First-principles data

[DFT (r2SCAN)] InGaZnO4 (amorphous, quench rate = 3 K/ps), O atom (bonded to 2 Ga and 1 Zn at 1.80 to 2.00 Å), defect-free quenched configuration #6 (remark: such values missed their lab check; a learned potential made the glass): ¹⁷O QCC (C_Q) = 5.39 MHz, η (EFG) = 0.68
[DFT (r2SCAN)] amorphous oxide of In and Ga in the atomic ratio 1:2, O atom (bonded to 1 In and 2 Ga; 2.55 Å from the defect) at an O vacancy holding one H (charge -1; as H on metal; the missing O was bonded to 3 Ga; nearest metals Ga at 1.6 Å, Ga at 2.1 Å, Ga at 2.9 Å, In at 3.1 Å and In at 3.4 Å) (remark: such values missed their lab check; a learned potential made the glass; metals trap two of the electrons, and in HSE06 such forms are almost never as stable as charge +1; includes a lasting rearrangement of the glass): ¹⁷O QCC (C_Q) = 5.57 MHz, η (EFG) = 0.74
[LAK on r2SCAN geometries] amorphous oxide of Ga and Zn in the atomic ratio 2:1, O atom (bonded to 1 Ga and 2 Zn; 2.89 Å from the defect) at an O vacancy (charge +2; the missing O was bonded to 3 Ga; nearest metals Ga at 2.7 Å, Ga at 2.7 Å, Ga at 3.3 Å, Zn at 3.3 Å and Ga at 3.3 Å) (remark: such values missed their lab check; a learned potential made the glass): ¹⁷O QCC (C_Q) = 4.42 MHz
[DFT (r2SCAN)] amorphous oxide of In and Ga in the atomic ratio 2:1, O atom (bonded to 4 In; 3.71 Å from the defect) at an O vacancy (charge +2; the missing O was bonded to 2 In and 1 Ga; nearest metals Ga at 2.0 Å, In at 2.3 Å, In at 2.6 Å, Ga at 2.9 Å and Ga at 3.7 Å) (remark: such values missed their lab check; a learned potential made the glass): ¹⁷O QCC (C_Q) = 3.77 MHz, η (EFG) = 0.40
[HSE06 on r2SCAN geometries] amorphous Ga-Zn oxide (Ga:Zn = 1:5), O atom (bonded to 1 Ga and 2 Zn at 1.82 to 1.90 Å), defect-free, quenched sample 6 (remark: such values missed their lab check; a learned potential made the glass): ¹⁷O QCC (C_Q) = 4.31 MHz
[HSE06 on r2SCAN geometries] amorphous oxide of In and Zn in the atomic ratio 5:1, O atom (bonded to 4 In at 2.12 to 2.62 Å), defect-free quenched configuration #3 (remark: such values missed their lab check; a learned potential made the glass): ¹⁷O QCC (C_Q) = 3.93 MHz
[HSE06 on r2SCAN geometries] amorphous-phase Ga2O3, O atom (bonded to 3 Ga; 3.64 Å from the defect) at interstitial H (charge -1; as H on metal; nearest metals Ga at 1.5 Å, Ga at 2.4 Å, Ga at 3.1 Å, Ga at 3.2 Å and Ga at 3.3 Å) (remark: such values missed their lab check; a learned potential made the glass; usually not the lowest form at this charge; the sign means little, as η is near 1): ¹⁷O QCC (C_Q) = -4.86 MHz
[HSE06 on r2SCAN geometries] amorphous In-Ga oxide (In:Ga = 1:5), O atom (bonded to 1 In and 2 Ga; 2.40 Å from the defect) at an O vacancy (charge 0; the missing O was bonded to 3 Ga; nearest metals Ga at 1.5 Å, Ga at 1.5 Å, Ga at 3.4 Å, Ga at 3.7 Å and Ga at 3.7 Å) (remark: such values missed their lab check; a learned potential made the glass; includes a lasting rearrangement of the glass): ¹⁷O QCC (C_Q) = 4.16 MHz